cubic indium oxide, interstitial Mg (Mg_{i}) by r2SCAN meta-GGA → distance from the Mg atom to its nearest neighbour, O (charge +2) 2.09 Å
(0001) LaF3, reaction La* + F* + SiH4(g) → LaH* + SiH3F(g) at a top La atom (originally bonded to 9 F), lateral cell area of 1.33 nm² by HSE06-D3(BJ)//r²SCAN+rVV10 (remark: not checked against measurements) → reaction energy of the ligand's uptake 1.01 eV
gaseous Rh(NMe2)3⁻, doublet, anion of: tris(dimethylamido)rhodium by ωB97X-D3(BJ) → Hirshfeld charge on the Rh atom 0.28 e, least positive Hirshfeld charge on one dimethylamido ligand -0.46 e, most positive Hirshfeld charge on one dimethylamido ligand -0.37 e, Hirshfeld spin population on the Rh atom 0.70, lowest Hirshfeld spin population on one dimethylamido ligand 0.07, highest Hirshfeld spin population on one dimethylamido ligand 0.12
gaseous GeH2(GeH3), name: (germyl)dihydridogermanium by ωB97M-V//ωB97X-D3(BJ) → Ge 4p share of the extra electron's orbital in the relaxed anion 69 %, Ge 4s share of the extra electron's orbital in the relaxed anion 20 %, H 1s share of the extra electron's orbital in the relaxed anion 10 %, root-mean-square radius of the extra electron's orbital in the relaxed anion 2.0 Å
pristine cobalt (0001) substrate, surface Co atom (bonded to 9 Co, and to N of the adsorbate; level with the adsorbate-free surface's top heavy atom) beside intact adsorbed pyrrole, areal coverage of 1.19 per square nanometer by RPBE ΔSCF on r²SCAN+rVV10 geometries (remark: its lab check passed, but had no case like this; about the mean of a spin-split line) → core-level Co 2p3/2 binding-energy shift (relative to the substrate's own line) -0.12 eV
GaAs (gallium arsenide) (F-43m, No. 216), gallium on the arsenic sublattice at the As-core 90° Shockley partial dislocation, Burgers vector 1/6⟨112⟩, line along ⟨110⟩, glide plane (111), core structure: glide set, with the double-period reconstruction, one defect per 16.0 Å of line by HSE06 on r²SCAN geometries (remark: not checked against measurements) → most stable charge state (at the core, Fermi level at mid-gap) -2 e, most stable charge state (in the bulk, Fermi level at mid-gap) -1 e, transition level above the bulk valence band (+1/0, in the bulk) 0.13 eV, transition level above the bulk valence band (0/-1, in the bulk) 0.33 eV, transition level above the bulk valence band (-1/-2, in the bulk) 0.73 eV
an O vacancy in a stack of orthorhombic Hf0.5Zr0.5O2 between W(001) electrodes with 6.0 more O per nm², 1.4 Å from the electrode's outer plane at interface 2, at a site bonded to 1 Hf + 2 W, 7.5×10¹³ per cm² by LAK (remark: one site in one model; the defect moves or rebonds away from this site; includes another atom's leaving its site) → number of Bader electrons that the electrode gains from the defect 0.88
clean (0001) surface of ruthenium, reaction Hf(NEtMe)4 → C12H31HfN4* + H* (by C-H scission; Hf(NEtMe)4 = tetrakis(ethylmethylamido)hafnium) at a full inhibitor layer of (dimethylamino)trimethylsilane (bound by SiMe3(NMe2) → SiC5H14N* + ½ H2; 1.9 per nm²), surface cell area 1.57 nm², p = 10 Pa by transition-state theory on optB88-vdW//r²SCAN+rVV10 (remark: not checked against measurements; an unconfirmed saddle; assumes that the H is carried off; the inhibitors move aside, over an unknown barrier; with estimated vibrations) → log10 of the net rate per site in s⁻¹, ignoring competing reactions (150 °C) -3.9, log10 of the net rate per site in s⁻¹, ignoring competing reactions (250 °C) -4.5, log10 of the net rate per site in s⁻¹, ignoring competing reactions (350 °C) -4.8
Mo(C6H6)2(g) + 2 SiH4(g) → MoSi2(s) + 2 C6H6(g) + 4 H2(g) by rev-vdW-DF2 (remark: this method missed its lab check, putting depositions too far uphill) → electronic reaction energy -3.31 eV, reaction free energy with each gas at 1 bar (200 °C) -5.07 eV, reaction free energy with each gas at 1 bar (300 °C) -5.41 eV, reaction free energy with each gas at 1 bar (400 °C) -5.76 eV
isolated neutral Sn–Pt diatomic system, lowest state identified, spin-unrestricted SCF by scalar-relativistic PBE0 (remark: unlike r2SCAN's) → net number of unpaired spins (0.6 Å apart) 2
intact N2 molecule in the interstitial space of amorphous In–Ga–Zn oxide (In/Ga/Zn = 1/1/2), site: beside a void, form at q = 0: N2 molecule, metal bonds: none on either N, EC − EF = 0 eV, reference: N2(g) by HSE06 (relaxed in HSE06) (remark: a learned potential made the glass; not checked against measurements; without dispersion; one site in one model; includes a lasting rearrangement of the glass) → formation energy (charge 0) 1.42 eV
2×1 Si(001) surface (clean except at the reaction site), band of the bend of SiH bonded to three Si (4 modes per cell) at the reacting site before the step H* + H* → H2(g) (at the two atoms of one dimer (Si-H and Si-H)), lateral cell size 2.4 nm² by rev-vdW-DF2 (remark: not checked against measurements) → infrared intensity (per cell, field normal to the surface) 0.2 km/mol
gas-phase dissociative electron attachment e⁻ + RhCp(CO)(py) → RhCp(CO)⁻ + pyridine, py: pyridine by ωB97M-V//ωB97X-D3(BJ) (remark: not checked against measurements) → thermochemical threshold energy at 0 K -0.01 eV
gaseous CuCl(PH3), name: chloro(phosphine)copper by ωB97X-D3(BJ) → Cu-Cl distance 2.099 Å, Cu-P distance 2.168 Å, Cl-Cu-P angle 180 degrees
Gd-doped 180° (100) domain wall (Gd on the Hf site) in the polar orthorhombic Pca2_1 phase of HfO2, tetragonal order parameter of equal sign on both sides, polar layers in registry, charge q = -1, defect at (0.5, 0, 0.5) referred to the nonpolar parent cell, 51 Å² of wall per defect, wall moves by O shifting within its tetrahedral cation cage by r²SCAN+rVV10 (remark: not checked against measurements; the fixed cell favours places midway through a step; depends on the cell's width; uncorrected for its images' field, which can attract the wall) → barrier for the wall to step through the defect (easier direction) 0.180 eV, barrier for the wall to step through the defect (harder direction) 0.182 eV, highest overall climb for the wall to pass the defect (easier direction) 0.370 eV, highest overall climb for the wall to pass the defect (harder direction) 0.373 eV
W (tungsten) (Im-3m, No. 229), interstitial O (O_{i}), lowest-energy site, O coordinated by 4 W, O from H2O with H2 released by r2SCAN meta-GGA (remark: this method missed its lab check on heats of solution) → solution energy (without zero-point energy) 3.36 eV, solution energy (with zero-point energy) 3.18 eV
amorphous Si3N4 with surface densities of 4.3 NH2 and 4.3 NH per nm², reaction [C5H7O2]* + Ru(tmm)(CO)3 → [C5H7O2]Ru(tmm)(CO)2* + CO (Ru(tmm)(CO)3 = tricarbonyl(trimethylenemethane)ruthenium) at a full inhibitor layer of acetylacetone (enol) (bound by Hacac + NH2* → C5H7O2* + NH3; 3.4 per nm²), surface cell area 1.16 nm², p = 10 Pa by transition-state theory on ωB97M-V//r²SCAN+rVV10 (remark: not checked against measurements; its edge-sharing tetrahedra may be unusually reactive; one patch of a glass that a learned potential made; the slab has a lower form; with estimated vibrations) → Arrhenius activation energy of desorption of the gaseous product (250 °C) 0.13 eV, log10 of the rate constant of desorption of the gaseous product in s⁻¹ (250 °C) 12.3
CaSi2 (calcium disilicide) (R-3m, No. 166), single Si self-diffusion hop by the vacancy mechanism, 2.38 Å hop between symmetry-equivalent Si sites (Wyckoff 6c, shortest bond Si–Si 2.38 Å), jump vector (-0.33, 0.33, 0.03) in fractional coordinates by DFT (PBEsol) (remark: not checked against measurements) → energy barrier 0.08 eV
gas-phase dissociative electron attachment e⁻ + GaH2(SiMe3) → GaH(SiMe3) + H⁻ by B2GP-PLYP-D3(BJ)//ωB97X-D3(BJ) (remark: not checked against measurements) → thermochemical threshold energy at 0 K 2.71 eV
bare Cu(111), reaction MoO2Cl2 → MoO2Cl* + Cl*, 0.88 nm² cell, gas at 10 Pa by transition-state theory on rev-vdW-DF2//r²SCAN+rVV10 (remark: this method missed its lab check on sticking probabilities; the product can fall back, so it assumes a further step that takes 1 s) → log10 of the net rate per site in s⁻¹, ignoring competing reactions (150 °C) 0.9, log10 of the net rate per site in s⁻¹, ignoring competing reactions (250 °C) -1.8, log10 of the net rate per site in s⁻¹, ignoring competing reactions (350 °C) -3.6, log10 of the net rate per site in s⁻¹, ignoring competing reactions (450 °C) -4.8
gas-phase reaction GaH2(NMe2) → GaH + HNMe2 by transition-state theory on ωB97M(2)//PBE0-D3(BJ) (remark: not checked against measurements) → log10 of the high-pressure rate constant in s⁻¹ (200 °C) -14.4, log10 of the high-pressure rate constant in s⁻¹ (300 °C) -9.5, log10 of the high-pressure rate constant in s⁻¹ (400 °C) -6.0
electron-induced dipolar dissociation of gaseous SiFBrI into I⁻ and SiFBr⁺ by ωB97M-V//ωB97X-D3(BJ) (remark: not checked against measurements) → thermochemical threshold energy at 0 K 8.06 eV
gaseous ZrF(OH)⁺, doublet, cation of: fluoro(hydroxo)zirconium by ωB97X-D3(BJ) → Hirshfeld charge on the Zr atom 1.27 e, Hirshfeld charge on the F atom -0.20 e, Hirshfeld charge on the hydroxo ligand -0.07 e, Hirshfeld spin population on the Zr atom 0.98, Hirshfeld spin population on the F atom 0.01, Hirshfeld spin population on the hydroxo ligand 0.01
monoclinic gallium oxide, defect pair of an O-site vacancy and Li replacing Ga (VO–LiGa), lowest-energy structure taken separately for each charge by HSE06 hybrid DFT (remark: the supercell may bias an open shell's anisotropy; not checked against measurements) → transition level above the valence band top at a hydrostatic volume change of -1.5% (+1/0) 0.950 eV, transition level above the valence band top at a hydrostatic volume change of +1.5% (+1/0) 1.011 eV, transition level above the valence band top at -2% biaxial strain in the (001) plane (+1/0) 0.871 eV, transition level above the valence band top at +2% biaxial strain in the (001) plane (+1/0) 1.022 eV, transition level above the valence band top at -1% strain under uniaxial stress along [100] (+1/0) 0.943 eV, transition level above the valence band top at +1% strain under uniaxial stress along [100] (+1/0) 1.018 eV